When NaLuAg2Cl6 (R3) (at a pressure of 6 GPa) is calculated with PBEsol, the mean electron mass is 0.39 electron masses. We ran vdW-DF on Li2CaMgBr6 (R3) and found that its mean electron mass is 0.39 electron masses. When CaBi2TiO6 (R3) (at a pressure of 16 GPa) is calculated with AM05 (remark: doubtful), the mean electron mass is 1.22 electron masses. When YZrNO2 (I212121) (at a pressure of 8 GPa) is calculated with PBEsol, the mean electron mass is 0.54 electron masses. When Mg2CuAlS4 (I-42m) is calculated with HSE06, the mean electron mass is 0.25 electron masses. When Ba2ZrHfO6 (P4/mmm) is calculated with SCAN, the mean electron mass is 0.52 electron masses. When boron monoselenide (BSe) (R-3m) (at a pressure of 2 GPa) is calculated with r2SCAN+D3(BJ), the mean electron mass is 0.33 electron masses. We ran LDA on C26H12S8 (P-1) (at a pressure of 2 GPa) (remark: doubtful) and found that its mean electron mass is 1.82 electron masses. We ran HSE06 on PbHg2S3 (P3m1) and found that its mean electron mass is 0.20 electron masses. We ran r²SCAN on SrNb2S6 (P-31m) (remark: doubtful) and found that its mean electron mass is 1.24 electron masses. We ran r²SCAN on In3Ga4AlP8 (Pm) (sheared by +4.5% between the [100] and [010] axes) and found that its mean electron mass is 0.15 electron masses. When C9H14F6N2O4 (P21) is calculated with rVV10 (remark: doubtful), the mean electron mass is 8.45 electron masses. When K6Fe2O5 (Cm) (uniaxial ε_[001] = +1.6%, ε⊥ = 0) is calculated with PBEsol (remark: doubtful), the mean electron mass is 1.29 electron masses. When ordered AlP0.2Sb0.8 (R3m) (under biaxial strain of +1% in the (0001) plane) is calculated with r2SCAN+rVV10, the mean electron mass is 0.18 electron masses. When ordered Ga0.5Al0.5As (P-4m2) is calculated with r²SCAN, the mean electron mass is 0.11 electron masses. We ran TASK on ruthenium tetroxide (RuO4) (C2/c) and found that its mean electron mass is 2.99 electron masses. We ran TASK on NaAlSSe (R3m) and found that its mean electron mass is 0.42 electron masses. When C30H20OS (P-1) is calculated with HSE06+D3(BJ), the mean electron mass is 2.27 electron masses. We ran rVV10 on C7H8N4Te (P21) (remark: doubtful: the cell isn't fully relaxed) and found that its mean electron mass is 4.47 electron masses. We ran WC on Rb2InGaAs2O (Cm) (at a pressure of 3 GPa) and found that its mean electron mass is 0.15 electron masses. When Cu4Al2InBS8 (C2) is calculated with SCAN, the mean electron mass is 0.25 electron masses. We ran r2SCAN+D3(BJ) on stibnite Sb2S3 (Pnma) (+2.25% shear strain between [001] and [010]) and found that its mean electron mass is 0.42 electron masses. When CuAgP2O4 (P1) is calculated with PBEsol, the mean electron mass is 1.57 electron masses. Experiment gives HgS (zinc blende, F-43m) at ambient pressure an electron mass of 0.05 m_e. When cinnabar (mercury sulfide) (P3221) (at a pressure of 1 GPa) is calculated with TPSS, the mean electron mass is 0.68 electron masses. We ran WC on InScZnO4 (R3m) (under biaxial strain of +2% in the (0001) plane) and found that its mean electron mass is 0.25 electron masses. When octasulfur monoxide (S8O) (Pca21) (at a pressure of 8 GPa) is calculated with r2SCAN+D3(BJ), the mean electron mass is 1.05 electron masses. We ran HSE06 on CsHI2 (I4/mcm) (-1.5% uniaxial strain along [100], other dimensions held) and found that its mean electron mass is 0.66 electron masses. We ran r2SCAN+rVV10 on Pb3STeSe (C2/m) (under biaxial strain of +2.4% in the (100) plane) and found that its mean electron mass is 0.15 electron masses. Experimentally, SiO2 (amorphous) has an electron mass of 0.5 m_e (film, tunnelling effective mass, thermally grown thin oxide, Fowler-Nordheim tunnelling). When SiO2 (P6322) (-1.6% uniaxial strain along [0001]) is calculated with TASK, the mean electron mass is 0.60 electron masses. When RbCrS2O8 (P-3) is calculated with vdW-DF2 (remark: doubtful), the mean electron mass is 6.51 electron masses. We ran LDA on MgTiN2 (I-42d) and found that its mean electron mass is 0.81 electron masses. When InGa3Al2N6 (R3) (-1% biaxial strain in the (11-20) plane) is calculated with r²SCAN, the mean electron mass is 0.22 electron masses.